[HISS] NbMo5PtAg [Pmm2], Au-on-Ag substitution, 1 in 4: electronic density of states near the Fermi level (within about 0.4 eV) = 0.674 states/eV per atom
[DFT (r2SCAN)] ordered InP0.5As0.5 [I2_12_12_1], Pb-on-In substitution (site 2 of 3), 1 in 16: theoretical energy of the lowest unoccupied state relative to the highest occupied state = 0.000 eV
[HSE03] Mg3Ga [Pmmn], neutral Mg vacancy (site 1 of 2), 32-atom cell: electronic density of states near the Fermi level (within about 0.4 eV) = 0.315 states/eV per atom
[hybrid DFT (HSE06)] TiZr8 [P6/mmm]: E_f = 0.03 eV per atom
[DFT (LDA)] rutile VO2 [P42/mnm]: electronic density of states near the Fermi level (within about 0.4 eV) = 0.608 states/eV per atom, electron spin polarization in an energy window around EF = 62.62 %, largest on-site spin moment = 0.964 μ_B
[DFT (r2SCAN)] Mg4Pd2Sn5 [P2/m] (remark: doubtful: the k-mesh, or the interpolation on it, may be too coarse): cell length a = 7.598 Å, lattice constant b = 3.335 Å, lattice constant c = 9.380 Å
[MACE-MPA-0 (machine-learned potential)] In3GaAl4SbAs7 [Pm]: polycrystalline shear modulus in the Voigt-Reuss-Hill approximation = 24.84 GPa, polycrystalline Young's modulus (Hill) = 65.26 GPa, highest Γ-point phonon frequency of the simulation cell = 333.4 cm⁻¹, E_mix (ref. In3GaAl4Sb8 and In3GaAl4As8, both Pm) = 20.94 meV atom⁻¹, Poisson's ratio (Voigt–Reuss–Hill average) = 0.314, empirically predicted hardness HV = 3.750 GPa
[DFT (LDA)] RbGaPH(11-20) surface [P3m1], 3.9 Å film (remark: doubtful: it includes the strain energy of another functional's geometry): surface formation energy = 0.52 J/m^2
[EAM (force field)] NiCu4 [I4/m]: average volume per atom = 11.8 Å3/atom
[rev-vdW-DF2] InGaNAs(010) surface [Cm], 3.7 Å film: theoretical band-gap energy = 1.45 eV
[TPSS] Ag4B4TeSSe6 [P1]: median photon energy of the optical transitions = 4.656 eV
[BLYP] YPt2Si(100) surface [Pnma], 7.3 Å film: electronic density of states near the Fermi level (within about 0.2 eV) = 0.718 states/eV per atom
[DFT (LDA)] HfCoAl [P-62m]: theoretical band-gap energy = 0.00 eV
[hybrid DFT (HSE06)] Sc3Ni4Ge4 [Immm], As substituting for Ge (9-fold site), 1 in 12: electronic density of states near the Fermi level (within about 0.4 eV) = 0.333 states/eV per atom
[DFT (PBEsol)] Nb6IrSn [Pm-3], Pb substituting for Sn, 1 in 4: substitution energy E_sub = 1.25 eV
[DFT (r2SCAN)] rock-salt InAs [Fm-3m], Si substituting for In, 25% Si: cell length a = 5.692 Å, average of the 6 shortest interatomic distances from the doping site = 2.895 Å, relative variation of the volume per atom = 0.273 %
[DFT (r2SCAN)] Y3Sc7, (100)-oriented film, about 8 Å thick ({110} on the underlying cubic axes), with Zr for the outermost Sc: work function Φ = 3.10 eV
[MACE-MPA-0 (machine-learned potential)] Fe3Co2PtNi6 [P3m1]: polycrystalline shear modulus in the Voigt-Reuss-Hill approximation = 78.18 GPa, polycrystalline Young's modulus (Hill) = 205.1 GPa, second-order elastic constant C11 = 318.9 GPa, second-order elastic constant C12 = 129.3 GPa, second-order elastic constant C13 = 103.3 GPa, second-order elastic constant C33 = 323.3 GPa
[DFT (r2SCAN)] Pt7Ni5 [P2/m], neutral Ni vacancy (next to 5 Ni and 7 Pt), 24-atom cell: electronic density of states near the Fermi level (within about 0.4 eV) = 0.992 states/eV per atom, electron spin polarization in an energy window around EF = -42.97 %, net spin magnetic moment per cell = 12.97 μ_B, largest on-site spin moment = 1.078 μ_B
[DFT (r2SCAN)] IrPd2Sn4(11-20) surface [R-3m], 10.5 Å film: electronic density of states near the Fermi level (within about 0.2 eV) = 0.431 states/eV per atom
[HSEsol] YNi4Zn8 [C2/m], Pt substituting for Ni, 1 in 8: electronic density of states near the Fermi level (within about 0.4 eV) = 0.376 states/eV per atom
[DFT (PBEsol)] CrPd9Au2 [P4/mmm], neutral antisite Au on the Pd sublattice (site 2 of 4), 24-atom cell, from the pure elements (remark: not the ground state): formation energy = -0.04 eV
[DFT (r2SCAN)] LiNbO3-type ZnTiO3 [R3c], W-on-Ti substitution, 1 in 8 (remark: doubtful: two programs disagree under PBEsol): largest on-site spin moment = 1.143 μ_B
[MS-PBEl] MgY4Rh5 [P4/mmm], neutral Y vacancy (14-fold site), 40-atom cell, from the pure elements (remark: doubtful: it includes the strain energy of another functional's geometry): formation energy = 4.18 eV